{"formula": "near-interface Ge dangling-bond defect backed by one Ge and two Si at SiO₂ on relaxed Si₀.₂₅Ge₀.₇₅(001)", "case": "1.4 Å into the Si0.25Ge0.75 from interface 1, total charge 0, reaction: Ge• + NH3 → Ge-NH2 + H", "xc": "LC-ωPBE", "remark": "one path at one site in one model; the bonds that change differ from those named; the released atom ends up bonded, not free; an end point may not be fully relaxed; the products have a lower arrangement; not checked against measurements", "formation energy of the final state from the neutral dangling bond and gas-phase NH₃ [eV]": 0.86}